DFT results

Within GGA-PBEsol, MgCd3Zn2S6 (Cm) is found to have a CBM effective mass of 0.16 m_0.
hexagonal SnWS2Se2 (P-6m2) was studied in LDA, where its mean density of states in a window of roughly ±0.4 eV centred on E_F equals 0.332 states/eV per atom.
the (11-20) rhombohedral AuCsF6 surface (R-3m) (16.1 Å film) was studied in HSE06, where its electron affinity equals 5.76 eV.
Within GGA-PBEsol, a neutral I-on-Tl antisite in a sheet of LaTlI (24-atom cell, from the pure elements) (remark: doubtful) is found to have a ΔE_f of 0.53 eV.
The (110) surface of Ti2RuNiGe2 (Pmn21) (9.7 Å film) was studied in HSE06, where its workfunction equals 4.22 eV.
the (100) monoclinic Rb5H3Cl2 surface (C2/m) (12.5 Å film) was studied in HSE06, where its distance between the top and bottom atomic planes of the slab equals 10.88 Å and its shortest interatomic distance equals 2.585 Å.
the (10-10) hexagonal Rh2Sr surface (P63/mmc) (4.7 Å film) was studied in GGA-PBEsol, where its workfunction equals 2.60 eV.
Within LDA, the (110) tetragonal Mo4Ta5 surface (I4/mmm) (20.4 Å film) (remark: doubtful: it includes the strain energy of another functional's geometry) is found to have a γ_surf of 3.13 J m⁻².